DFT results

PBEsol+SOC predicts that the (10-10) surface of KFeMo2O8 (P-3m1) (9.8 Å film) has a largest on-site spin moment of 2.911 μ_B and a magnitude of the largest atomic orbital magnetic moment of 0.033 μ_B. HSE gives a 2D sheet of SrGe2As2 (R-3m, #166) (layer count 1) a calculated electronic band gap of 1.25 eV. r²SCAN predicts that the (1 0 0) face of CoAuCu4Sn6 (C2/m, #12) (slab thickness = 18.7 Å) has a calculated electronic band gap of 0.00 eV. r2SCAN+D3(BJ) gives an oxygen-for-fluorine substitution (O_F) in CuRhF6 (P-31c, #163) (8.33% O-doped) (remark: doubtful: the cells may differ in a second way, such as a distortion that only some of them made, so their differences needn't come from the stated change) a calculated largest gap near EF of 0.868 eV and a calculated highest occupied to lowest unoccupied eigenvalue gap of 0.286 eV. HSE gives the (10-10) face of LaNiIn (P-62m, #189) (slab thickness = 6.4 Å) a WF of 2.57 eV. DFT-LDA gives HgPbSn4TeSSe4 (Cmmm, #65) a D(E) averaged from about 0.4 eV below to about 0.4 eV above EF of 0.259 states/eV per atom. r²SCAN gives ordered Ta2.5Nb0.5S4 (Pm, #6) a D(E) averaged from about 0.4 eV below to about 0.4 eV above EF of 0.377 states/eV per atom and an excess enthalpy over a mechanical mixture of P63/m Nb3S4 and P63/m Ta3S4 of -2.439 meV/atom. GGA-PBEsol gives the (0 0 1) face of BaTeS3 (Pnma, #62) (slab thickness = 22.0 Å) an E_vac − E_VBM of 4.80 eV. GGA-PBEsol predicts that neutral antisite zinc on the magnesium sublattice (Zn_Mg) in MgZn2O3 (P-3m1, #164) (vs. pure elements, 48 atoms/cell) has a formation enthalpy of 2.79 eV. HSE predicts that Sn2SiGe4C (Pm, #6) (remark: doubtful: it includes the strain energy of another functional's geometry) has an excess enthalpy over a mechanical mixture of Pm Sn2Ge5C and Pm Sn2Si5C of -14.59 meV/atom. vdW-DF-cx gives a titanium-for-vanadium substitution (Ti_V) (site 6 of 6) in MgV2O4 (P3m1, #156) (1 out of 12) a D(E) averaged from about 0.4 eV below to about 0.4 eV above EF of 0.549 states/eV per atom, a spin polarisation near the Fermi level of 81.78 %, a total spin moment ms of the cell of 22.76 μ_B and a largest on-site spin moment of 2.001 μ_B. GGA-PBEsol predicts that La8SbAs4S3 (R-3m, #166) has a Debye temperature from elastic wave velocities of 287.5 K.